Li₂BaPH in No. 63 by DFT-r2SCAN → average Bader charge of Li 0.86 e, average Bader charge of Ba 1.31 e, average Bader charge of P -2.23 e, average Bader charge of H -0.79 e
Bi₆GeSe₁₀ in No. 166 by r²SCAN+rVV10 → average Bader charge of Bi 1.10 e, average Bader charge of Ge 0.75 e, average Bader charge of Se -0.73 e
Ta₅Ga₂Sn in No. 69 by DFT-r2SCAN → average Bader charge of Ta 0.57 e, average Bader charge of Ga -0.94 e, average Bader charge of Sn -0.95 e
Pb3ZrTi2O9 in Cm by DFT-r2SCAN → average Bader charge of Pb 1.41 e, average Bader charge of Zr 2.62 e, average Bader charge of Ti 2.31 e, average Bader charge of O -1.28 e
Ti₃Nb in No. 59 by DFT-r2SCAN → average Bader charge of Ti 0.53 e, average Bader charge of Nb -1.59 e
La₂Pd₃Ge₂ in No. 12 by DFT-r2SCAN → average Bader charge of La 1.46 e, average Bader charge of Pd -0.67 e, average Bader charge of Ge -0.45 e
SrPtAuIn in No. 160 by DFT-r2SCAN → average Bader charge of Sr 1.45 e, average Bader charge of Pt -1.15 e, average Bader charge of Au -0.87 e, average Bader charge of In 0.57 e
Cs3RhO3 in Cmcm by r²SCAN+rVV10 → average Bader charge of Cs 0.81 e, average Bader charge of Rh 0.87 e, average Bader charge of O -1.10 e
C₄H₄BaO₆ in No. 14 by r²SCAN+rVV10 → average Bader charge of Ba 1.71 e, average Bader charge of H 0.35 e, average Bader charge of C 1.12 e, average Bader charge of O -1.27 e
C5H11NO in P21/c by r²SCAN+rVV10 → average Bader charge of C 0.32 e, average Bader charge of H 0.10 e, average Bader charge of O -1.28 e, average Bader charge of N -1.37 e
ZrNi4 in C2/m by DFT-r2SCAN → average Bader charge of Zr 1.68 e, average Bader charge of Ni -0.42 e
Au2ZnSb in R-3m by DFT-r2SCAN → average Bader charge of Au -0.57 e, average Bader charge of Zn 0.57 e, average Bader charge of Sb 0.57 e